{"compound": "V2Pt3S3Se7", "space_group": "P3m1", "method": "vdW-DF-C09", "magnetic moment per atom [μB per atom]": 0.17}
{"compound": "Ag3Cu3Sn2", "space_group": "Pmmm, no. 47", "method": "WC", "remark": "doubtful: it includes the strain energy of another functional's geometry", "formation energy from the elements [eV per atom]": 0.09}
{"compound": "UFe4C4", "space_group": "I4/m, no. 87", "method": "PBEsol", "magnetic moment per atom [μB per atom]": 0.40}
{"compound": "ordered Sr0.5Ca0.5S2", "space_group": "C2/m, no. 12", "method": "PBEsol", "Hill shear modulus [GPa]": 11.88, "Hill Young's modulus E_H [GPa]": 32.85, "Poisson's ratio (Hill)": 0.383, "polycrystalline longitudinal sound velocity [km s⁻¹]": 4.619, "isotropic aggregate V_S [km s⁻¹]": 2.011}
{"compound": "KP3O8", "space_group": "C2/m, no. 12", "method": "PBEsol", "formation energy from the elements [eV per atom]": -2.20}
{"compound": "Zn2SO4", "space_group": "P2/c, no. 13", "method": "LDA", "calculated E_gap [eV]": 2.50}
{"compound": "La3Ru2Ge3", "space_group": "C2/m", "method": "HSE06", "average volume per atom [Å³ per atom]": 23.7}
{"compound": "TiAg5", "space_group": "P4/mmm", "method": "PBEsol", "formation energy from the elements [eV per atom]": 0.02}
{"compound": "Zr4InGa", "space_group": "C2/m", "method": "TM", "remark": "doubtful: it includes the strain energy of another functional's geometry", "formation energy from the elements [eV per atom]": -0.37}
{"compound": "LaAg3Sb2", "space_group": "P-3m1, no. 164", "method": "PBEsol", "remark": "without LO-TO splitting", "maximum zone-center phonon frequency (no LO-TO splitting) [cm⁻¹]": 152}
{"compound": "Sc3Au2Zn2In2", "space_group": "Cm, no. 8", "method": "PBEsol", "minimum optical phonon frequency ω_min at the Γ point (imaginary modes negative) [cm⁻¹]": 51.21}
{"compound": "Ti5Au7", "space_group": "C2/m, no. 12", "method": "MACE-MPA-0 (machine-learned potential)", "remark": "without LO-TO splitting", "maximum zone-center phonon frequency (no LO-TO splitting) [cm⁻¹]": 210}
{"compound": "PdPt4Ni3", "space_group": "I4/mmm, no. 139", "system": "ε_biax = +1% in the (110) plane", "method": "PBEsol", "average volume per atom [Å³ per atom]": 13.5}
{"compound": "B20 iron monosilicide", "system": "ε_biax = -4.5% in the (110) plane", "method": "LDA", "calculated E_gap [eV]": 0.00, "observed": "unstrained FeSi (ε, B20, P213): band gap 0.06 eV"}
{"compound": "Ir8Ni", "space_group": "I4/mmm", "system": "-0.75% uniaxial strain along [100]", "method": "HSEsol+SOC", "electronic DOS in a window of about ±0.2 eV centered on the Fermi energy [states/eV per atom]": 0.851}
{"compound": "TiRu4Ge3", "space_group": "I4/mmm, no. 139", "method": "HISS", "average volume per atom [Å³ per atom]": 13.3}
{"compound": "Mn2Pd4InSb", "space_group": "R-3m, no. 166", "method": "r2SCAN", "magnetic moment per atom [μB per atom]": 1.12}
{"compound": "Pb2ScBiO6", "space_group": "Fm-3m, no. 225", "method": "LDA", "remark": "doubtful: it includes the strain energy of another functional's geometry", "formation energy from the elements [eV per atom]": -1.87}
{"compound": "AgBC4PN3", "space_group": "R3m, no. 160", "system": "uniaxial strain ∥ [11-20]: -1.2%", "method": "HSE06+BSE", "binding energy of the lowest zero-momentum exciton [eV]": 2.845, "photon energy of the first optically allowed exciton resonance [eV]": 3.633}
{"compound": "ordered Al2Se2Te0.5S0.5", "space_group": "Pmm2, no. 25", "system": "ε_biax = +1.5% in the (100) plane", "method": "M05-2X", "calculated smallest direct gap [eV]": 5.637}
{"compound": "BeZnSeTe", "space_group": "Pmm2, no. 25", "system": "ε_biax = -3% in the (010) plane", "method": "r2SCAN", "a [angstrom]": 3.858, "b lattice parameter [angstrom]": 4.087, "cell parameter along the c axis [angstrom]": 5.515, "density ρ [g/cm^3]": 5.366, "mean distance to the closest neighbouring atom [angstrom]": 2.350, "shortest Te–neighbor distance in the first coordination shell [angstrom]": 2.431}
{"compound": "ZrRu2N", "space_group": "P4/nmm", "method": "vdW-DF2", "electronic DOS in a window of about ±0.2 eV centered on the Fermi energy [states/eV per atom]": 0.958, "spin polarization P close to the Fermi level [%]": 22.21, "largest local spin magnetic moment μ_spin [μB]": 0.582}
{"compound": "C6H9InF3NO", "space_group": "P2_1/c, no. 14", "method": "r2SCAN+D4", "remark": "doubtful: it includes the strain energy of another functional's geometry", "formation energy from the elements [eV per atom]": -0.70}
{"compound": "Ta2CrMn", "space_group": "Fm-3m", "method": "PBEsol", "remark": "without LO-TO splitting", "maximum zone-center phonon frequency (no LO-TO splitting) [cm⁻¹]": 276}